Computed values

Q: What does hybrid DFT (HSE06) give for the Br3CsCu (100) surface (space group I4/mmm) (film 11.0 angstroms in thickness)?
A: The EA is 5.91 eV.

Task: estimate the DFT (PBEsol) result for the (100) surface of AgAlTe2 (space group Pmn21) (8.8 Å film).
Answer: EA 4.08 eV

Task: estimate the HSEsol+SOC result for the Ga3In2P5 (100) surface (space group I-4m2) (film 4.0 angstroms in thickness).
Answer: EA 3.57 eV

Q: What does MVS give for the AgScSe2 (10-10) surface (space group P-3m1) (film 16.7 angstroms in thickness)?
A: The EA is 4.60 eV.

Q: What does AM05 give for the Al2As3In (010) surface (space group Cc) (film 12.3 angstroms in thickness)?
A: The EA is 3.88 eV.

Q: What does hybrid DFT (HSE06) give for the (100) surface of KMnCl3 (space group P4/mbm) (6.9 Å film) (remark: not the ground state)?
A: The EA is 2.03 eV.

Q: What does r2SCAN-L give for a sheet of ScTeI (space group P3m1) (2 layers) (remark: doubtful)?
A: The EA is 3.59 eV.

Q: What does DFT (PBEsol) give for the Cd4S5Zn (100) surface (space group Imm2) (film 8.1 angstroms in thickness)?
A: The EA is 4.23 eV.

Q: What does hybrid DFT (HSE06) give for the BiInSe2 (10-10) surface (space group R-3m) (film 11.0 angstroms in thickness)?
A: The EA is 3.93 eV.

Q: What does DFT (PBEsol) give for the orthorhombic AgCl2Cs (001) surface (film 11.1 angstroms in thickness)?
A: The EA is 2.76 eV.

Task: estimate the WC result for the (110) surface of Cs2NaScH6 (space group Fm-3m) (9.4 Å film).
Answer: EA 2.33 eV

Task: estimate the r2SCAN+SOC result for the (001) surface of RbMnO4 (space group Pnma) (7.6 Å film).
Answer: EA 5.19 eV

Q: What does vdW-DF2 give for the CdS2Zn (100) surface (space group Pna21) (film 10.2 angstroms in thickness)?
A: The EA is 4.66 eV.

Q: What does r2SCAN+D3(BJ)-ATM give for Sb substituting for P in a sheet of AgP2VS6 (1 in 4) (remark: not the ground state; doubtful)?
A: The EA is 5.64 eV.

Q: What does DFT (LDA) give for the MgTe3Zn2 (010) surface (space group Cc) (film 19.8 angstroms in thickness)?
A: The EA is 3.81 eV.

Task: estimate the HSE12 result for a (10-11) slab of Cl6HfRb2 (thickness ≈ 12 Å, indexed as {111} in the underlying cubic cell).
Answer: EA 2.12 eV

Q: What does revTPSS give for a sheet of InSbSSe2 (space group P3m1) (1 layer) (remark: doubtful)?
A: The EA is 4.50 eV.

Task: estimate the DFT (PBEsol) result for the BrCaHS (11-20) surface (space group P63mc) (film 10.8 angstroms in thickness).
Answer: EA 2.05 eV

Task: estimate the DFT (LDA) result for the MoO6TiV (100) surface (space group P42nm) (film 9.4 angstroms in thickness).
Answer: EA 5.80 eV

Q: What does DFT (r2SCAN) give for a two-dimensional crystal of NiPd3Se8 (space group C2/m) (thickness 1 layer)?
A: The EA is 4.93 eV.

Q: What does r2SCAN+D3(BJ)-ATM+SOC give for a two-dimensional crystal of PtS2Se2Sn (space group Cm) (thickness 1 layer) (remark: doubtful)?
A: The EA is 4.57 eV.

Q: What does hybrid DFT (HSE06) give for the Al5As2P2Sb (010) surface (space group Cm) (film 6.0 angstroms in thickness)?
A: The EA is 4.91 eV.

Task: estimate the sX-LDA result for the (110) surface of Bi3SbS6 (space group Cmc21) (8.5 Å film).
Answer: EA 3.87 eV

Task: estimate the WC result for a neutral Cl vacancy in a sheet of LaH2Cl (72-atom cell) (remark: doubtful).
Answer: EA 3.83 eV